First-principles data

- Ba3Nb2O9Sr (space group P-3m1, #164): MACE-MPA-0+D3(BJ) (machine-learned potential) formation energy per atom -3.05 eV/atom
- Ge4SSeTe2 (space group Pm): rev-vdW-DF2 formation energy per atom -0.17 eV/atom
- α-Bi2Se3: r2SCAN+rVV10 (remark: doubtful: it includes the strain energy of another functional's geometry) formation energy per atom -0.44 eV/atom; vs expt.: formation enthalpy = -0.294 eV/atom (298 K, vapour pressure)
- La3Nb2O16Ta2Y (space group C2, #5): DFT (r2SCAN) formation energy per atom -3.53 eV/atom
- ordered NbAs0.25P0.75 (space group C2, #5): DFT (PBEsol) (remark: doubtful: it includes the strain energy of another functional's geometry) formation energy per atom -0.98 eV/atom
- CaLi4MgSi2 (space group R3m, #160): r2SCAN+D4 (remark: doubtful: it includes the strain energy of another functional's geometry) formation energy per atom -0.26 eV/atom
- CuAgBr2 (space group R3m): DFT (PBEsol) formation energy per atom -0.34 eV/atom
- sapphire (Al2O3): DFT (PBEsol) formation energy per atom -3.11 eV/atom; vs expt.: formation enthalpy = -1669.8 kJ/mol, or -3.4613 eV/atom (α, 298 K)
- S4SnV (space group C2/m, #12): PET-OMat-S (machine-learned potential) (remark: doubtful: it includes the strain energy of another functional's geometry) formation energy per atom -0.50 eV/atom
- AlInO3 (space group R3c, #161): DFT (PBEsol) formation energy per atom -2.32 eV/atom
- N7Sc4Y3 (space group R3m, #160): DFT (PBEsol) formation energy per atom -1.92 eV/atom
- NiAs-type CuSn (space group P6_3/mmc, #194): DFT (r2SCAN) formation energy per atom 0.01 eV/atom
- CrNiO4 (space group C2/m, #12): PBE+D3(BJ) formation energy per atom -1.19 eV/atom
- ordered In0.75Ga0.25Se, freestanding sheet: DFT (PBEsol) formation energy per atom -0.48 eV/atom
- Zr2SiGe (space group P21/m): SevenNet-l3i5 (machine-learned potential) formation energy per atom -0.88 eV/atom
- AsO12Pb2Sb3 (space group P312, #149): DFT (PBEsol) formation energy per atom -1.42 eV/atom
- fluorite CdF2 (space group Fm-3m, #225): LAK (remark: doubtful: it includes the strain energy of another functional's geometry) formation energy per atom -2.71 eV/atom; vs expt.: formation enthalpy = -698.7 kJ/mol (298 K)
- Ge3N4 (space group I-43d, #220): DFT (r2SCAN) formation energy per atom -0.11 eV/atom; vs expt.: Ge3N4 (phase not stated): formation enthalpy = -15.7 kcal/mol (298 K)
- K2O7Zn6 (space group P4_2/mnm, #136): DFT (PBEsol) formation energy per atom -1.46 eV/atom
- CoNiSi4 (space group R-3m, #166): DFT (PBE) formation energy per atom -0.44 eV/atom
- FeNb2NiS2 (space group Pm, #6): DFT (PBE) (remark: doubtful) formation energy per atom -0.42 eV/atom
- tetragonal Si2W (space group I4/mmm, #139): PET-MAD-S 1.6 (machine-learned potential) formation energy per atom -0.31 eV/atom; vs expt.: formation enthalpy = -92.9 kJ/mol (tetragonal)
- Cd2Zn2SnGeO8 (space group Pmm2): DFT (PBE) formation energy per atom -1.36 eV/atom
- B2 MgAu (space group Pm-3m): DFT (PBE) formation energy per atom -0.62 eV/atom